Formula & Symmetry & Method & Remark & Volume per atom [A^3/atom] \\
\hline
cubic FeIr₇ & Fm3̄m & SevenNet-0 (machine-learned potential) & not the ground state & 14.3 \\